Computed values

ωB97M-V//ωB97X-D3(BJ) gives gaseous CCl3I (name: trichloroiodomethane) an I 5p character of the orbital vacated on vertical ionization of 89 %, a Cl 3p character of the orbital vacated on vertical ionization of 11 % and a r<sub>rms</sub> of the orbital vacated on vertical ionisation of 1.7 angstrom.
ωB97M-V//ωB97X-D3(BJ) gives gaseous GeMeI2 (name: diiodo(methyl)germanium) an I 5p character of the orbital vacated on vertical ionization of 36 %, a Ge 4p character of the orbital vacated on vertical ionization of 36 %, a Ge 4s character of the orbital vacated on vertical ionization of 15 %, a C 2p character of the orbital vacated on vertical ionization of 7 % and a r<sub>rms</sub> of the orbital vacated on vertical ionisation of 2.2 angstrom.
ωB97M-V//ωB97X-D3(BJ) gives gaseous GeHI2 (name: diiodogermyl radical) an I 5p character of the orbital vacated on vertical ionization of 40 %, a Ge 4p character of the orbital vacated on vertical ionization of 37 %, a Ge 4s character of the orbital vacated on vertical ionization of 14 %, a H 1s character of the orbital vacated on vertical ionization of 6 % and a r<sub>rms</sub> of the orbital vacated on vertical ionisation of 2.2 angstrom.
ωB97M-V//ωB97X-D3(BJ) predicts that gaseous RuI2(CO)3 (name: tricarbonyldiiodoruthenium) has an I 5p character of the orbital vacated on vertical ionization of 78 %, a Ru 4d character of the orbital vacated on vertical ionization of 20 % and a r<sub>rms</sub> of the orbital vacated on vertical ionisation of 2.7 angstrom.
ωB97M-V//ωB97X-D3(BJ) predicts that gaseous SiMe3I (name: iodotrimethylsilane) has an I 5p character of the orbital vacated on vertical ionization of 92 %, a C 2p character of the orbital vacated on vertical ionization of 6 % and a r<sub>rms</sub> of the orbital vacated on vertical ionisation of 1.7 angstrom.
ωB97M-V//ωB97X-D3(BJ) predicts that gaseous CClBr2I (name: dibromochloroiodomethane) has an I 5p character of the orbital vacated on vertical ionization of 80 %, a Br 4p character of the orbital vacated on vertical ionization of 20 % and a r<sub>rms</sub> of the orbital vacated on vertical ionisation of 2.0 angstrom.
ωB97M-V//ωB97X-D3(BJ) gives gaseous COI2 (name: diiodooxocarbon) an I 5p character of the orbital vacated on vertical ionization of 99 % and a r<sub>rms</sub> of the orbital vacated on vertical ionisation of 2.3 angstrom.
ωB97M-V//ωB97X-D3(BJ) gives gaseous InBr2I (name: dibromoiodoindium) an I 5p character of the orbital vacated on vertical ionization of 92 %, a Br 4p character of the orbital vacated on vertical ionization of 6 % and a r<sub>rms</sub> of the orbital vacated on vertical ionisation of 1.7 angstrom.
ωB97M-V//ωB97X-D3(BJ) gives gaseous CoI3 (name: cobalt triiodide) an I 5p character of the orbital vacated on vertical ionization of 100 % and a r<sub>rms</sub> of the orbital vacated on vertical ionisation of 2.8 angstrom.
ωB97M-V//ωB97X-D3(BJ) gives gaseous SiMe2I2 (name: diiododimethylsilane) an I 5p character of the orbital vacated on vertical ionization of 99 % and a r<sub>rms</sub> of the orbital vacated on vertical ionisation of 2.5 angstrom.
ωB97M-V//ωB97X-D3(BJ) gives gaseous AlI2 (name: aluminium diiodide) an I 5p character of the orbital vacated on vertical ionization of 38 %, an Al 3s character of the orbital vacated on vertical ionization of 37 %, an Al 3p character of the orbital vacated on vertical ionization of 20 %, a portion of the vertically ionised orbital falling outside the shells occupied in the free atoms of 6 % and a r<sub>rms</sub> of the orbital vacated on vertical ionisation of 2.2 angstrom.
ωB97M-V//ωB97X-D3(BJ) gives gaseous CF2ICF2I (name: tetrafluoro-1,2-diiodoethane) an I 5p character of the orbital vacated on vertical ionization of 98 % and a r<sub>rms</sub> of the orbital vacated on vertical ionisation of 2.0 angstrom.
ωB97M-V//ωB97X-D3(BJ) gives gaseous ScI2(OH) (name: hydroxodiiodoscandium) an I 5p character of the orbital vacated on vertical ionization of 96 % and a r<sub>rms</sub> of the orbital vacated on vertical ionisation of 2.7 angstrom.
ωB97M-V//ωB97X-D3(BJ) gives gaseous InClI2 (name: chlorodiiodoindium) an I 5p character of the orbital vacated on vertical ionization of 97 % and a r<sub>rms</sub> of the orbital vacated on vertical ionisation of 1.9 angstrom.
ωB97M-V//ωB97X-D3(BJ) gives gaseous GeHI3 (name: triiodogermane) an I 5p character of the orbital vacated on vertical ionization of 100 % and a r<sub>rms</sub> of the orbital vacated on vertical ionisation of 2.4 angstrom.
ωB97M-V//ωB97X-D3(BJ) predicts that gaseous CHCl2I (name: dichloroiodomethane) has an I 5p character of the orbital vacated on vertical ionization of 89 %, a Cl 3p character of the orbital vacated on vertical ionization of 11 % and a r<sub>rms</sub> of the orbital vacated on vertical ionisation of 1.7 angstrom.